DFT results

- ZrTiVO₆ (space group P2₁/c): r2SCAN+U energy of formation -3.2 eV per atom
- Ag₂SeO₂ (space group P2₁3), no spin: HSE06 hybrid DFT energy of formation -0.4 eV per atom
- Cu₃Co₉O₁₆ (space group Cm): r2SCAN+U energy of formation -1.2 eV per atom
- TiMo₃Sn₂ (space group P4/mmm): r2SCAN meta-GGA energy of formation 0.1 eV per atom